DFT results

Formula & System & Functional & Remark & Thermochemical reaction threshold ΔE(0 K) [eV] \\
\hline
gas-phase dissociative electron attachment e⁻ + V(O)Me → VO⁻ + CH3 & - & r2SCAN-D4//ωB97X-D3(BJ) & not checked against measurements & 1.34 \\
gas-phase EI fragmentation pathway HfOI2 + e⁻ → HfOI + I⁺ + 2e⁻ & - & r2SCAN-D4//ωB97X-D3(BJ) & not checked against measurements; includes a large, rough spin-orbit shift & 13.97 \\
the gas-phase dissociative ionization e⁻ + MoO2I → MoO2 + I⁺ + 2 e⁻ & - & CCSD(T)//ωB97X-D3(BJ) & not checked against measurements; some of this molecule's thresholds have a large triples correction; includes a large, rough spin-orbit shift & 13.50 \\
gas-phase dissociative ionization e⁻ + ZnMe(SH) → Zn(SH) + CH3⁺ + 2 e⁻ & - & B2GP-PLYP-D3(BJ)//ωB97X-D3(BJ) & not checked against measurements & 12.83 \\
gas-phase ion-pair formation e⁻ + PH(NHMe)2 → PH(NHMe)⁻ + NHMe⁺ (rearranged) + e⁻ & - & B2GP-PLYP-D3(BJ)//ωB97X-D3(BJ) & not checked against measurements & 8.47 \\
gas-phase electron-impact dissociative ionization e + Ni(CO)2(OH2) → Ni(CO)2⁺ + H2O + 2e & - & PBE0-D3(BJ)//ωB97X-D3(BJ) & not checked against measurements; the double hybrid and the other functionals disagree & 8.00 \\
MnF2 + F⁻ channel of DEA to gaseous MnF3 & - & B2GP-PLYP-D3(BJ)//ωB97X-D3(BJ) & not checked against measurements & -0.43 \\
reaction MoH2Cl3(g) + e⁻ → MoH2Cl2⁻(g) + Cl(g) & - & ωB97M-V//ωB97X-D3(BJ) & not checked against measurements & 0.74 \\
gas-phase dissociative ionization e⁻ + ZnEt(SMe) → Zn(SMe) + C2H5⁺ + 2 e⁻ & - & PBE0-D3(BJ)//ωB97X-D3(BJ) & not checked against measurements & 10.86 \\
gas-phase EI fragmentation pathway AlFCl2 + e⁻ → AlCl2 + F⁺ + 2e⁻ & - & CCSD(T)//ωB97X-D3(BJ) & not checked against measurements & 23.99 \\
reaction SiHF(g) + e⁻ → SiH⁻(g) + F(g) & - & ωB97M-V//ωB97X-D3(BJ) & not checked against measurements & 5.09 \\
gas-phase ion-pair formation e⁻ + CoH(chd) → CoH⁻ + chd⁺ + e⁻ & chd: 1,3-cyclohexadiene & PBE0-D3(BJ)//ωB97X-D3(BJ) & not checked against measurements; a ground state's spin is unsure & 8.88 \\